DFT results

Ge<sub>11</sub>Si<sub>5</sub> in P3m1 by BLYP (remark: doubtful: it includes the strain energy of another functional's geometry) => ΔH<sub>f</sub> 0.1 eV per atom